First-principles data

AgVO(AsO4) in C2/c
functional: r2SCAN+U
mean local plus induced spin moment per V atom: 1 μB

C15 ZrCo2
functional: r2SCAN meta-GGA
mean local plus induced spin moment per Co atom: 1.01 μB

KAgInF6 in C2
functional: r2SCAN meta-GGA
mean local plus induced spin moment per Ag atom: 1 μB

cubic CsMnF3 in Pm-3m
functional: r2SCAN+U
mean local plus induced spin moment per Mn atom: 5 μB

NbMnFeSn in F-43m
functional: r2SCAN meta-GGA
remark: With all its spins parallel, the crystal lies 14 meV per spin above this order in r2SCAN, which is far less than in the model. So its spins don't follow the model, and none of these values can be relied on
mean local plus induced spin moment per Mn atom: 2.16 μB
mean local plus induced spin moment per Fe atom: 1.85 μB

Zr6CrAl2 in P-62m
functional: r2SCAN meta-GGA
mean local plus induced spin moment per Cr atom: 1.98 μB

Y2ZrZn3 in P-3m1
functional: r2SCAN meta-GGA
mean local plus induced spin moment per Zr atom: 1.28 μB

NiSbF in Pmmn
functional: r2SCAN meta-GGA
mean local plus induced spin moment per Ni atom: 0.23 μB